Computed values

## bare (0001) surface of α-Al2O3, surface Al atom (bonded to 3 O and H; 0.3 Å above the adsorbate-free surface's top heavy atom; one of 2 alike) beside reacted SiH4 (split into SiH3 (on Al and O) and H (on Al)), 0.73 nm⁻² coverage
r2SCAN ΔSCF on r2SCAN+rVV10 geometries results
remark: its lab check passed, but had no case like this; its calibration, in a metal, may not carry over; other products may be lower
Al 2p3/2 core-electron binding energy (CEBE) from the adsorbate-free substrate's vacuum level on a scale anchored to one measured line: 78.66 eV

## clean (110)-oriented RuAl surface, surface Al atom (bonded to 6 Ru and 2 Al, and to O of the adsorbate; level with the adsorbate-free surface's top heavy atom; one of 3 alike) beside reacted O3 (split into 3 × O (on Al and Ru)), 1.00 nm⁻² coverage
RPBE ΔSCF on r2SCAN+rVV10 geometries results
remark: its lab check passed, but had no case like this; its calibration, in a metal, may not carry over; other products may be lower
BE(Al 2p3/2) relative to the Fermi edge with single-line experimental calibration: 72.00 eV

## clean (110)-oriented NiAl surface, surface Al atom (bonded to 6 Ni and 2 Al, and to N of the adsorbate; 0.2 Å above the adsorbate-free surface's top heavy atom) beside intact adsorbed N2H4, 1.08 nm⁻² coverage
RPBE ΔSCF on r2SCAN+rVV10 geometries results
remark: its lab check passed, but had no case like this; its calibration, in a metal, may not carry over
BE(Al 2p3/2) relative to the Fermi edge with single-line experimental calibration: 72.72 eV

## α-cristobalite SiO2(101) with 4.9 single silanols per nm², Al atom (in C4H10AlO4; bonded to 2 O, and to 2 O of the surface) of the adsorbed product of the step O-AlMe(OiPr)* + O3 → O-Al(OiPr)(OOOMe)* (earlier: AlMe2(OiPr) monomer binds at O-H and loses Me as CH4), coverage 0.61 per nm²
HSE06 ΔSCF on r2SCAN+rVV10 geometries results
remark: its lab check passed, but had no case like this; its calibration, in a metal, may not carry over; the product may have lower forms
Al 2p3/2 core-electron binding energy (CEBE) from the adsorbate-free substrate's vacuum level on a scale anchored to one measured line: 80.28 eV

## pristine Al(111), surface Al atom (bonded to 8 Al, and to 2 O of the adsorbate; 0.2 Å above the adsorbate-free surface's top heavy atom) beside reacted O2 (split into 2 × O (on Al)), 0.91 nm⁻² coverage
r2SCAN ΔSCF on r2SCAN+rVV10 geometries results
remark: its lab check passed, but had no case like this; other products may be lower
BE(Al 2p3/2) relative to the Fermi edge with single-line experimental calibration: 73.61 eV
Al 2p3/2 chemical shift referenced to the substrate's own Al 2p3/2 line: 0.96 eV
initial-state Al 2p3/2 chemical shift referenced to the substrate signal: 0.54 eV
final-state contribution to the Al 2p3/2 core-level shift relative to the substrate peak: 0.42 eV

## clean (10-10)-oriented AlN surface, surface Al atom (bonded to 3 N, and to C of the adsorbate; 0.2 Å above the adsorbate-free surface's top heavy atom) beside reacted AlMe2Cl (split into CH3AlCl (on Al and N) and CH3 (on Al)), 1.08 nm⁻² coverage
PBEsol ΔSCF on r2SCAN+rVV10 geometries results
remark: its lab check passed, but had no case like this; its calibration, in a metal, may not carry over; other products may be lower
Al 2p3/2 core-electron binding energy (CEBE) from the adsorbate-free substrate's vacuum level on a scale anchored to one measured line: 77.54 eV

## OH-terminated amorphous InGaZnO4 (6.9 OH nm⁻²), Al atom (bonded to O and 2 C, and to O of the surface) of intact adsorbed AlMe2(OiPr), 0.86 nm⁻² coverage
PBEsol ΔSCF on r2SCAN+rVV10 geometries results
remark: its lab check passed, but had no case like this; one small patch, and a learned potential made the glass; the surface is metastable, as it has a lower form; its calibration, in a metal, may not carry over; a bond of the surface opens
Al 2p3/2 core-electron binding energy (CEBE) from the adsorbate-free substrate's vacuum level on a scale anchored to one measured line: 77.58 eV

## clean (100)-oriented TiN surface, Al atom (bonded to 2 C and Cl, and to N of the surface) of intact adsorbed AlMe2Cl, 0.86 nm⁻² coverage
PBEsol ΔSCF on r2SCAN+rVV10 geometries results
remark: its lab check passed, but had no case like this; its calibration, in a metal, may not carry over
BE(Al 2p3/2) relative to the Fermi edge with single-line experimental calibration: 73.83 eV